First-principles data

NiCu (space group C2/m) was studied in PBE, where its shortest distance from Cu to its first shell of neighbours equals 2.489 Å and its longest distance from Cu to its first shell of neighbours equals 2.551 Å.

Cu2InAlO4 (space group C2/m) was studied in PBEsol, where its shortest distance from Cu to its first shell of neighbours equals 1.837 Å and its longest distance from Cu to its first shell of neighbours equals 1.844 Å.

Within PBEsol, Co2AgCu (space group P2/m) is found to have a shortest distance from Cu to its first shell of neighbours of 2.547 Å and a longest distance from Cu to its first shell of neighbours of 2.628 Å.

Within PBEsol, Cu2NiSn (space group Pm) is found to have a shortest distance from Cu to its first shell of neighbours of 2.539 Å and a longest distance from Cu to its first shell of neighbours of 2.853 Å.